{"compound": "Mg4RuRhIrAu", "space_group": "P2/m", "method": "HSE06", "electronic density of states near the Fermi level (within about 0.4 eV) [states/eV per atom]": 0.360}
{"compound": "Ge2OF4", "space_group": "Cc", "system": "neutral H interstitial, 28-atom cell", "method": "r2SCAN+rVV10", "largest host-atom relaxation distance [angstrom]": 1.134}